Computed values

* low-density a-InGaZnO4 (ρ = 5.53 g/cm³), O atom (neighbours Zn at 1.96 Å (which has 4 O), Zn at 2.14 Å (4 O), In at 2.14 Å (6 O), In at 2.21 Å (3 O); 2.95 Å from the defect) at an O vacancy (charge 0; the missing O was bonded to 2 In and 1 Zn; nearest metals In at 1.6 Å, In at 1.9 Å, Zn at 3.4 Å, Zn at 3.4 Å and Zn at 3.5 Å): HSE06 on r2SCAN geometries (remark: such values missed their lab check; a learned potential made the glass) ¹⁷O quadrupolar coupling constant C_Q 2.16 MHz, ηQ 0.55
* gas-phase reaction V(O)H2⁻ → V(O)H + H⁻: ωB97M-V//ωB97X-D3(BJ) (remark: not checked against measurements) energy change on dissociation at 0 K 3.65 eV